Calculated properties

At the optB88-vdW level, Sc4CS2 (space group #65) shows a computed bandgap of 0.00 eV. According to DFT (r2SCAN), ScAlN2 (space group P3m1) (+2% biaxial strain in the (11-20) plane, other dimensions held) has a strain energy of 10.91 meV atom⁻¹ and an average in-plane stress (tensile positive) of 7.046 GPa. At the PET-OMAD-S (machine-learned potential) level, Na2MgZnSbAs (space group Pmm2) shows a mean atomic volume of 23.8 Å^3/atom. According to MACE-MPA-0 (machine-learned potential), Sr5SSe4 (space group #139) (at 1 GPa) has a mean atomic volume of 29.9 Å^3/atom. At the DFT-PBEsol level, Ir2CrGaO8 (space group #71) shows a density of states within about 0.4 eV of the Fermi energy of 0.411 states/eV per atom, an electron spin polarization in an energy window around EF of 11.13 %, a Hill shear modulus of 105.9 GPa, an isotropic Young's modulus in the Voigt–Reuss–Hill (VRH) scheme of 278.3 GPa, a max. Γ phonon freq. (computed cell) of 760.2 cm⁻¹ and a maximum site-projected spin moment of 1.631 μB. According to hybrid DFT (HSE06), Ba2Sr3Pd (space group #71) has a mean atomic volume of 51.9 Å^3/atom. According to LAK, Mo3AsP2 (space group #155) (remark: doubtful: it includes the strain energy of another functional's geometry) has a heat of formation of -0.47 eV atom⁻¹. According to B3LYP, Ag2ZnSiS2Te2 (space group #5) has a mean atomic volume of 26.7 Å^3/atom. According to hybrid DFT (HSE06), InGaAsP (space group #115) (+1.5% uniaxial strain along [001], other dimensions held) has a computed direct band gap of 1.044 eV, a strain energy of 1.854 meV atom⁻¹ and a stress along the uniaxial loading direction (positive for tension) of 1.623 GPa. At the r2SCAN+D3(BJ) level, Li2ZrI6 (space group #148) shows a lowest optical phonon frequency at Γ (imaginary shown as negative) of 50.89 cm⁻¹. At the WC level, B1 cadmium(II) oxide (-2.4% uniaxial strain along [001]) shows a density of states within about 0.2 eV of the Fermi energy of 0.175 states/eV per atom and a mean Fermi velocity ⟨vF⟩ of 2.331 10⁵ m/s. According to DFT-PBEsol, BaSrFe2N6 (space group Fm-3m) (remark: without LO-TO splitting) has a top zone-centre optical mode of 673 cm⁻¹.